Relaxed structures from a DFT study of N on C's site at the Si core of the 30° Shockley partial in SiC (F-43m)

They can include metastable forms and reference structures, such as a clean host or a free molecule. Learned potentials proposed many of the starting structures, and made any amorphous part.

The defect in the dipole's cell (C287NSi288, net moment 0.9 μB), relaxed in r2SCAN:
576
Lattice="16.4965 -15.1155 0.7512 15.6266 15.1155 -0.6638 0 0 12.3218" pbc="T T T"
C 9.608 7.23 -0.274
Si 20.335 5.349 -0.169
C 20.322 7.225 -0.173
Si 11.403 7.853 -0.191
Si 22.09 7.86 -0.227
C 11.423 9.751 -0.171
C 16.855 2.197 -0.056
Si 13.272 2.825 -0.092
Si 18.614 2.831 -0.081
C 13.223 4.711 -0.144
C 18.572 4.714 -0.126
Si 15.002 5.337 -0.124
C 14.986 7.224 -0.134
Si 16.765 7.85 -0.13
C 16.771 9.737 -0.105
Si 13.219 10.37 -0.109
Si 18.547 10.361 -0.123
C 18.569 12.246 -0.071
Si 11.668 0.3 0.042
C 13.267 12.264 -0.039
Si 15.068 12.897 -0.019
C 9.974 -0.364 0.116
Si 9.99 -2.251 0.231
Si 20.631 -2.189 0.176
C 22.52 -5.332 0.316
C 24.32 -2.757 0.33
Si 8.253 -4.815 0.367
Si 24.313 -4.684 0.386
C 8.274 -2.995 0.362
C 6.464 -5.394 0.454
Si 4.706 -2.235 0.549
Si 26.14 -2.174 0.646
C 4.734 -0.339 0.659
Si 3.048 0.318 0.745
C 31.681 -0.321 0.844
C 26.289 -0.258 0.949
Si 29.929 0.317 0.896
C 3.235 2.21 0.915
Si 5.059 2.821 0.976
Si 26.543 2.901 1.131
C 5.098 4.713 1.059
C 26.531 4.752 1.169
Si 6.906 5.319 1.19
Si 8.709 7.871 1.24
C 7.368 -0.502 1.262
C 8.785 2.145 1.318
N 24.754 2.349 1.255
C 10.525 4.702 1.327
Si 22.987 5.391 1.286
C 22.985 7.252 1.295
Si 10.567 2.809 1.385
Si 21.264 2.85 1.401
C 15.903 4.711 1.425
C 21.235 4.729 1.364
Si 12.314 5.333 1.38
Si 17.675 5.339 1.415
C 12.304 7.226 1.363
C 17.657 7.223 1.406
Si 14.092 7.85 1.403
Si 19.43 7.85 1.378
C 14.105 9.742 1.43
C 19.43 9.73 1.399
Si 15.892 10.368 1.446
C 23.096 -0.289 1.484
Si 19.599 0.318 1.548
C 14.181 2.195 1.472
C 19.518 2.205 1.463
Si 15.951 2.824 1.472
C 15.933 12.26 1.509
Si 17.72 12.894 1.497
C 12.525 -0.325 1.62
C 17.846 -0.318 1.582
Si 9.002 0.269 1.572
Si 14.281 0.309 1.583
Si 24.729 0.524 1.609
C 14.397 -12.902 1.693
Si 16.186 -12.27 1.673
C 16.23 -10.382 1.732
Si 18.02 -9.753 1.744
Si 16.222 -4.719 1.74
C 16.174 -2.835 1.689
Si 12.612 -2.209 1.708
Si 17.944 -2.204 1.684
Si 12.693 -9.738 1.779
C 12.686 -7.862 1.798
C 18.033 -7.863 1.767
Si 14.467 -7.231 1.767
Si 19.823 -7.237 1.802
C 14.446 -5.349 1.755
C 19.814 -5.344 1.782
Si 10.89 -4.733 1.818
Si 21.602 -4.712 1.829
C 10.856 -2.854 1.782
C 21.562 -2.815 1.763
Si 7.36 -2.303 1.842
Si 23.341 -2.162 1.785
C 23.416 -7.885 1.919
Si 9.136 -7.246 1.897
C 9.125 -5.381 1.91
C 25.22 -5.329 1.962
Si 5.575 -4.764 2.009
C 5.59 -2.894 2.038
Si 27.025 -4.726 2.108
Si 5.798 0.274 2.115
C 27.062 -2.823 2.181
Si 28.883 -2.218 2.26
C 2.188 -0.326 2.278
Si 0.442 0.315 2.327
C 29.025 -0.319 2.413
Si 27.297 0.321 2.505
C 5.988 2.153 2.507
C 27.35 2.226 2.639
Si 25.665 5.391 2.737
Si 7.817 2.745 2.781
C 7.813 4.664 2.765
C 23.886 4.784 2.801
Si 9.606 5.321 2.84
C 9.608 7.229 2.807
C 22.175 2.224 2.929
Si 23.875 2.953 2.856
C 13.219 4.708 2.937
Si 20.337 5.352 2.913
C 14.987 7.224 2.946
C 20.324 7.23 2.907
Si 11.402 7.855 2.889
Si 22.092 7.868 2.852
C 11.419 9.755 2.909
Si 22.215 0.331 3.04
C 11.483 2.184 2.967
C 16.857 2.198 3.023
Si 13.265 2.819 2.99
Si 18.616 2.832 2.998
C 18.574 4.716 2.954
Si 15 5.336 2.957
Si 16.767 7.851 2.951
C 16.777 9.74 2.975
Si 13.215 10.371 2.972
Si 18.557 10.366 2.957
C 13.258 12.266 3.044
C 18.6 12.258 3.008
C 15.192 -0.321 3.127
C 20.487 -0.309 3.115
Si 11.585 0.303 3.135
Si 16.943 0.312 3.109
Si 15.057 12.896 3.063
C 17.056 -12.904 3.202
Si 13.527 -12.262 3.249
Si 18.856 -12.274 3.214
C 13.512 -2.841 3.247
C 18.856 -2.832 3.248
Si 15.272 -2.205 3.217
C 9.791 -0.344 3.217
C 13.563 -10.376 3.304
C 18.905 -10.384 3.285
Si 20.703 -9.762 3.34
Si 15.348 -9.747 3.282
C 15.354 -7.862 3.303
Si 17.137 -7.233 3.303
C 11.786 -5.359 3.343
C 17.122 -5.347 3.289
Si 13.554 -4.721 3.296
Si 18.902 -4.718 3.305
Si 9.945 -2.218 3.315
Si 20.628 -2.195 3.265
C 10.032 -7.868 3.41
C 20.722 -7.866 3.356
Si 11.804 -7.232 3.352
Si 22.516 -7.239 3.431
C 22.523 -5.329 3.396
C 24.332 -2.747 3.408
C 6.456 -5.376 3.534
Si 8.218 -4.734 3.454
Si 24.316 -4.68 3.465
C 8.18 -2.819 3.454
Si 4.768 -2.244 3.625
Si 26.176 -2.188 3.729
C 4.946 -0.35 3.716
Si 3.147 0.303 3.808
C 31.652 -0.322 3.929
C 26.414 -0.313 4.042
Si 29.905 0.317 3.988
Si 24.774 0.533 3.963
C 3.259 2.197 3.989
Si 5.074 2.81 4.049
C 5.104 4.708 4.132
Si 26.541 2.912 4.231
C 24.785 2.349 4.338
C 26.552 4.774 4.253
Si 6.908 5.318 4.266
Si 8.709 7.871 4.32
C 8.751 2.126 4.418
C 10.517 4.693 4.41
C 21.235 4.728 4.442
Si 22.99 5.387 4.376
C 12.301 7.224 4.442
C 22.986 7.25 4.371
C 14.183 2.195 4.549
C 19.517 2.205 4.541
Si 10.553 2.795 4.472
Si 21.266 2.849 4.487
C 15.904 4.71 4.505
Si 12.311 5.329 4.46
Si 17.676 5.338 4.495
C 17.657 7.222 4.486
Si 14.091 7.848 4.483
Si 19.43 7.848 4.46
C 14.105 9.741 4.509
C 19.428 9.727 4.483
Si 15.892 10.367 4.525
C 23.2 -0.268 4.588
Si 14.285 0.308 4.645
Si 19.588 0.318 4.64
Si 15.953 2.824 4.551
C 15.934 12.259 4.583
Si 17.722 12.895 4.569
C 12.532 -0.328 4.668
C 17.838 -0.318 4.666
C 14.383 -12.902 4.771
Si 16.178 -12.269 4.752
C 16.227 -10.38 4.812
Si 18.017 -9.75 4.824
C 18.032 -7.861 4.847
Si 14.469 -7.227 4.85
C 14.447 -5.346 4.838
Si 16.223 -4.718 4.822
C 10.857 -2.858 4.837
C 16.173 -2.834 4.772
C 21.576 -2.808 4.843
Si 12.612 -2.212 4.775
Si 17.942 -2.204 4.767
Si 8.931 0.262 4.824
Si 12.698 -9.728 4.865
C 12.693 -7.853 4.882
Si 19.823 -7.235 4.882
C 19.816 -5.341 4.862
Si 10.891 -4.736 4.885
Si 21.606 -4.706 4.91
Si 23.364 -2.145 4.873
C 23.416 -7.886 4.997
Si 9.137 -7.248 4.96
C 9.126 -5.384 4.955
C 25.219 -5.329 5.043
Si 5.573 -4.77 5.102
Si 7.337 -2.297 5.104
Si 27.023 -4.729 5.195
C 5.577 -2.903 5.151
C 27.059 -2.832 5.279
Si 28.877 -2.212 5.35
C 2.2 -0.324 5.322
Si 0.449 0.315 5.383
Si 5.72 0.291 5.369
C 29.003 -0.315 5.517
Si 27.251 0.336 5.605
C 5.955 2.177 5.606
C 7.339 -0.491 5.683
C 27.376 2.231 5.733
C 7.807 4.672 5.847
Si 25.658 5.394 5.816
Si 7.798 2.76 5.872
Si 23.891 2.913 5.904
C 23.883 4.779 5.891
Si 9.604 5.322 5.921
C 9.608 7.23 5.887
Si 22.092 7.857 5.933
C 11.5 2.185 6.045
C 22.163 2.227 6.015
C 13.223 4.711 6.017
C 18.574 4.713 6.035
Si 15.002 5.337 6.037
Si 20.338 5.347 5.994
C 14.986 7.224 6.027
C 20.323 7.224 5.988
Si 16.765 7.85 6.031
Si 11.403 7.853 5.97
C 11.423 9.75 5.99
Si 18.548 10.361 6.038
Si 22.254 0.343 6.102
C 16.856 2.197 6.104
Si 13.272 2.825 6.069
Si 18.616 2.831 6.08
C 16.771 9.736 6.056
Si 13.218 10.369 6.052
C 18.568 12.246 6.09
C 13.267 12.262 6.122
Si 15.067 12.897 6.142
C 15.175 -0.32 6.21
C 20.505 -0.304 6.178
Si 11.668 0.3 6.203
Si 16.935 0.311 6.191
C 17.058 -12.905 6.275
Si 13.528 -12.263 6.339
Si 18.859 -12.276 6.288
C 13.502 -2.836 6.328
C 18.859 -2.831 6.327
Si 15.266 -2.203 6.298
Si 20.631 -2.189 6.339
C 9.974 -0.364 6.277
C 13.567 -10.376 6.386
C 18.906 -10.385 6.359
Si 20.704 -9.767 6.416
Si 15.349 -9.747 6.364
C 15.356 -7.861 6.384
C 20.722 -7.87 6.435
Si 11.8 -7.227 6.433
Si 17.138 -7.232 6.384
C 11.778 -5.35 6.424
C 17.123 -5.347 6.369
Si 13.549 -4.717 6.377
Si 18.904 -4.717 6.385
Si 9.99 -2.251 6.392
C 10.024 -7.852 6.492
Si 22.516 -7.242 6.511
C 22.52 -5.333 6.477
Si 8.254 -4.815 6.529
Si 24.313 -4.683 6.547
C 8.274 -2.996 6.523
C 24.322 -2.759 6.492
C 6.465 -5.395 6.614
Si 4.706 -2.236 6.71
Si 26.147 -2.176 6.811
C 4.734 -0.339 6.82
Si 3.048 0.318 6.906
C 31.681 -0.322 7.005
C 26.302 -0.284 7.113
Si 29.929 0.317 7.057
C 3.234 2.209 7.076
Si 5.059 2.82 7.137
C 5.098 4.713 7.22
Si 26.524 2.897 7.3
C 26.546 4.767 7.331
C 7.368 -0.502 7.422
C 24.754 2.347 7.422
Si 6.906 5.319 7.35
Si 8.709 7.87 7.401
C 8.785 2.145 7.479
Si 10.567 2.809 7.546
C 10.525 4.702 7.488
C 21.237 4.727 7.526
Si 12.314 5.333 7.541
Si 22.993 5.388 7.451
C 12.303 7.226 7.524
C 22.985 7.253 7.458
Si 19.432 7.849 7.54
C 23.088 -0.309 7.648
C 14.182 2.196 7.633
C 19.518 2.204 7.625
Si 15.954 2.824 7.633
Si 21.27 2.845 7.563
C 15.904 4.711 7.586
Si 17.677 5.338 7.576
C 17.658 7.222 7.567
Si 14.092 7.85 7.564
C 14.105 9.742 7.591
C 19.431 9.729 7.56
Si 15.892 10.368 7.607
C 17.846 -0.318 7.743
Si 9.002 0.269 7.733
Si 14.281 0.309 7.744
Si 19.6 0.318 7.709
C 15.932 12.259 7.67
Si 17.72 12.893 7.658
Si 16.185 -12.271 7.834
C 16.174 -2.834 7.85
Si 17.944 -2.204 7.845
C 12.526 -0.325 7.781
Si 24.726 0.526 7.753
C 14.399 -12.902 7.854
C 16.231 -10.382 7.893
Si 18.02 -9.754 7.905
Si 12.693 -9.733 7.941
C 18.032 -7.864 7.927
Si 14.468 -7.228 7.928
C 14.447 -5.347 7.915
C 19.812 -5.347 7.942
Si 16.223 -4.718 7.901
C 10.856 -2.853 7.943
C 21.558 -2.823 7.923
Si 12.612 -2.209 7.869
Si 23.333 -2.163 7.944
C 12.692 -7.855 7.959
Si 19.822 -7.239 7.962
Si 10.89 -4.732 7.979
Si 21.599 -4.715 7.99
Si 7.36 -2.304 8.003
C 23.415 -7.886 8.08
Si 9.137 -7.245 8.059
C 9.125 -5.379 8.072
C 25.22 -5.33 8.123
Si 5.577 -4.766 8.17
C 5.59 -2.895 8.199
Si 27.025 -4.729 8.27
C 27.065 -2.833 8.346
Si 5.797 0.274 8.276
Si 28.883 -2.218 8.422
C 2.188 -0.327 8.439
Si 0.442 0.315 8.488
C 29.028 -0.321 8.575
Si 27.297 0.322 8.662
C 5.987 2.153 8.668
C 27.377 2.225 8.809
Si 7.817 2.745 8.942
C 7.813 4.664 8.926
Si 25.662 5.389 8.892
Si 23.888 2.944 8.993
C 23.88 4.795 8.98
Si 9.606 5.32 9.001
C 9.608 7.229 8.968
Si 22.094 7.865 9.014
C 11.483 2.184 9.128
C 22.167 2.223 9.104
C 13.219 4.708 9.098
C 18.576 4.715 9.116
Si 15.001 5.336 9.118
Si 20.34 5.349 9.073
C 14.987 7.224 9.107
C 20.325 7.229 9.069
Si 11.402 7.854 9.051
Si 16.767 7.851 9.111
C 16.777 9.74 9.136
C 11.42 9.753 9.072
Si 13.215 10.37 9.134
Si 18.558 10.366 9.118
Si 22.218 0.328 9.197
C 16.86 2.198 9.185
Si 13.265 2.82 9.151
Si 18.62 2.832 9.16
C 13.258 12.265 9.206
C 18.6 12.258 9.169
Si 15.057 12.896 9.224
C 15.193 -0.321 9.289
C 20.486 -0.311 9.276
Si 11.585 0.303 9.295
Si 16.944 0.312 9.269
C 17.056 -12.905 9.364
Si 13.53 -12.263 9.413
Si 18.856 -12.275 9.375
C 18.904 -10.385 9.446
Si 15.349 -9.747 9.443
C 17.121 -5.347 9.45
C 13.512 -2.84 9.408
C 18.855 -2.833 9.409
Si 15.273 -2.204 9.378
Si 20.626 -2.196 9.423
C 9.791 -0.344 9.378
C 13.567 -10.375 9.465
Si 20.702 -9.763 9.501
C 15.355 -7.861 9.464
C 20.721 -7.866 9.517
Si 11.804 -7.232 9.511
Si 17.137 -7.233 9.464
C 11.787 -5.357 9.504
Si 13.554 -4.72 9.456
Si 18.902 -4.719 9.465
Si 9.945 -2.218 9.477
C 10.033 -7.866 9.572
Si 22.516 -7.24 9.592
C 22.522 -5.33 9.557
Si 8.218 -4.734 9.615
Si 24.316 -4.68 9.626
C 8.18 -2.819 9.615
C 24.331 -2.75 9.568
C 6.457 -5.377 9.697
Si 4.768 -2.244 9.785
Si 26.177 -2.19 9.887
C 4.946 -0.351 9.876
Si 3.147 0.303 9.969
C 31.653 -0.322 10.092
Si 29.906 0.317 10.147
Si 24.771 0.516 10.116
C 3.259 2.197 10.15
C 26.419 -0.318 10.205
Si 5.074 2.81 10.21
C 5.104 4.708 10.293
Si 26.54 2.906 10.378
C 26.551 4.77 10.412
Si 6.908 5.318 10.427
C 24.787 2.332 10.527
Si 22.992 5.386 10.535
C 22.986 7.25 10.541
Si 8.709 7.871 10.481
C 8.751 2.126 10.578
Si 10.553 2.795 10.633
Si 21.272 2.847 10.645
C 10.517 4.693 10.571
C 21.237 4.727 10.609
Si 12.311 5.328 10.621
C 12.302 7.223 10.604
C 17.657 7.222 10.647
Si 14.091 7.848 10.644
Si 19.43 7.848 10.62
C 19.428 9.727 10.644
C 14.183 2.195 10.71
C 19.521 2.204 10.71
Si 15.953 2.824 10.712
C 15.904 4.71 10.666
Si 17.676 5.338 10.655
C 14.105 9.741 10.67
Si 15.893 10.367 10.686
C 15.935 12.259 10.744
Si 17.723 12.895 10.729
C 12.533 -0.328 10.829
C 17.839 -0.318 10.828
C 23.195 -0.276 10.754
Si 14.285 0.308 10.805
Si 19.589 0.317 10.799
C 14.388 -12.902 10.938
Si 16.18 -12.269 10.916
C 16.173 -2.834 10.933
Si 12.612 -2.212 10.936
Si 17.942 -2.204 10.927
C 16.227 -10.38 10.974
Si 18.018 -9.75 10.986
Si 12.697 -9.73 11.021
C 12.693 -7.854 11.042
C 18.032 -7.861 11.008
Si 14.469 -7.228 11.009
Si 19.823 -7.236 11.043
C 14.447 -5.347 10.998
C 19.815 -5.342 11.023
Si 10.891 -4.736 11.045
Si 16.222 -4.719 10.983
C 10.857 -2.858 10.999
C 21.573 -2.811 11.003
Si 23.36 -2.148 11.03
Si 8.931 0.262 10.985
Si 9.137 -7.248 11.119
C 9.126 -5.385 11.118
Si 21.605 -4.708 11.069
C 23.416 -7.886 11.158
C 25.218 -5.329 11.205
Si 5.573 -4.77 11.263
C 5.577 -2.903 11.312
Si 7.337 -2.296 11.265
Si 27.023 -4.729 11.357
C 27.058 -2.829 11.441
Si 28.876 -2.212 11.51
C 2.2 -0.324 11.483
Si 0.45 0.315 11.544
Si 5.721 0.291 11.53
C 29.002 -0.314 11.68
C 7.339 -0.491 11.844
Si 27.252 0.333 11.756
C 5.955 2.177 11.766
C 27.363 2.23 11.898
Si 7.798 2.76 12.033
Si 23.889 2.911 12.046
C 7.807 4.673 12.008
Si 25.659 5.393 11.967
C 23.889 4.763 12.065
Si 9.604 5.322 12.082
C 11.499 2.185 12.206
C 22.183 2.223 12.193
C 20.505 -0.304 12.341
Si 22.252 0.336 12.255
C 17.06 -12.905 12.438
Si 18.861 -12.275 12.45
C 15.175 -0.32 12.372
Si 16.934 0.311 12.351
Si 13.53 -12.262 12.5
C 13.565 -10.377 12.547
C 18.906 -10.385 12.52
Si 15.349 -9.747 12.524
C 15.355 -7.862 12.545
Si 17.138 -7.232 12.545
C 17.123 -5.347 12.53
Si 13.548 -4.719 12.537
Si 18.904 -4.717 12.546
C 13.501 -2.837 12.489
C 18.859 -2.83 12.488
Si 15.265 -2.204 12.459
Si 20.705 -9.767 12.577
C 20.722 -7.869 12.596
Si 11.799 -7.229 12.591
C 11.777 -5.352 12.585
C 10.023 -7.856 12.653
Si 22.516 -7.242 12.672
